Simulation summary

compound  system  functional  remark  activation barrier (from the adsorbed state) [eV]  transition-state energy (relative to the separated reactants) [eV]  reverse barrier (from the adsorbed products) [eV]
α-cristobalite SiO₂(101) slab terminated by 4.9 single Si–OH groups per nm² of surface  etch step (*NH)Si(CH3)3 + H2O(g) → *NH2 + Si(CH3)3(OH)(g) (H2O breaking the last Si-N back bond), in-plane cell area of 1.63 nm²  RPBE//r2SCAN+rVV10  r2SCAN+rVV10 missed its lab check on barriers; a lower path may exist  1.30  1.08  1.42